Q: What does r²SCAN give for Ag3Bi3SnS8 (R-3m)?
A: The shear modulus μ is 20.4 GPa, the Young's modulus is 54.8 GPa, the Poisson's ratio ν is 0.35, the density ρ is 6.30 g/cc, the bulk modulus B is 58.4 GPa and the universal anisotropy factor A<sub>U</sub> is 0.78.

Q: What does r²SCAN give for monoclinic ordered Sc<sub>0.25</sub>Al<sub>0.75</sub>N (Cm, No. 8)?
A: The shear modulus μ is 90.0 GPa, the Young's modulus is 233 GPa, the Poisson's ratio ν is 0.29, the density ρ is 3.33 g/cc, the bulk modulus B is 185 GPa and the universal anisotropy factor A<sub>U</sub> is 0.15.

Task: estimate the r²SCAN+U result for CuMg30FeO32 (P4/mmm).
Answer: shear modulus μ 123 GPa, Young's modulus 296 GPa, Poisson's ratio ν 0.21, density ρ 3.78 g/cc, bulk modulus B 167 GPa and universal anisotropy factor A<sub>U</sub> 0.30

Q: What does r²SCAN give for rhombohedral Ta<sub>3</sub>Fe<sub>8</sub>Pt (R3m, No. 160)?
A: The shear modulus μ is 104 GPa, the Young's modulus is 267 GPa, the Poisson's ratio ν is 0.28, the density ρ is 12.4 g/cc, the bulk modulus B is 199 GPa and the universal anisotropy factor A<sub>U</sub> is 0.29.

Q: What does r²SCAN give for Ti4C2BiS (P-6m2)?
A: The shear modulus μ is 82.7 GPa, the Young's modulus is 209 GPa, the Poisson's ratio ν is 0.26, the density ρ is 6.69 g/cc, the bulk modulus B is 145 GPa and the universal anisotropy factor A<sub>U</sub> is 0.07.

Task: estimate the r²SCAN result for Ca14Zn4Al12O35 (F23).
Answer: shear modulus μ 53.7 GPa, Young's modulus 140 GPa, Poisson's ratio ν 0.31, density ρ 3.46 g/cc, bulk modulus B 120 GPa and universal anisotropy factor A<sub>U</sub> 0.02

Task: estimate the r²SCAN result for orthorhombic Sc<sub>3</sub>Se (Pnma, No. 62).
Answer: shear modulus μ 44.3 GPa, Young's modulus 109 GPa, Poisson's ratio ν 0.23, density ρ 4.06 g/cc, bulk modulus B 66.2 GPa and universal anisotropy factor A<sub>U</sub> 0.48

Task: estimate the r²SCAN result for pyrite-type MgSe<sub>2</sub>.
Answer: shear modulus μ 33.6 GPa, Young's modulus 83.7 GPa, Poisson's ratio ν 0.25, density ρ 4.46 g/cc, bulk modulus B 54.9 GPa and universal anisotropy factor A<sub>U</sub> 0.00

Task: estimate the r²SCAN result for SmTiGe (P4/nmm).
Answer: shear modulus μ 54.5 GPa, Young's modulus 135 GPa, Poisson's ratio ν 0.23, density ρ 6.81 g/cc, bulk modulus B 84.4 GPa and universal anisotropy factor A<sub>U</sub> 0.46

Q: What does r²SCAN give for tetragonal BPSe<sub>4</sub> (I-4, No. 82)?
A: The shear modulus μ is 22.9 GPa, the Young's modulus is 55.5 GPa, the Poisson's ratio ν is 0.21, the density ρ is 4.27 g/cc, the bulk modulus B is 31.2 GPa and the universal anisotropy factor A<sub>U</sub> is 1.7.

Task: estimate the r²SCAN result for orthorhombic Ba<sub>4</sub>AlGe<sub>3</sub> (Pmm2, No. 25).
Answer: shear modulus μ 19.4 GPa, Young's modulus 48.0 GPa, Poisson's ratio ν 0.24, density ρ 4.82 g/cc, bulk modulus B 29.9 GPa and universal anisotropy factor A<sub>U</sub> 0.81

Task: estimate the r²SCAN result for orthorhombic Er<sub>3</sub>GaS<sub>6</sub> (Cmc2<sub>1</sub>, No. 36).
Answer: shear modulus μ 35.0 GPa, Young's modulus 90.6 GPa, Poisson's ratio ν 0.29, density ρ 5.71 g/cc, bulk modulus B 72.6 GPa and universal anisotropy factor A<sub>U</sub> 0.50
In the lab, it shows a density of 5.83 g/cm³ (orthorhombic, X-ray density).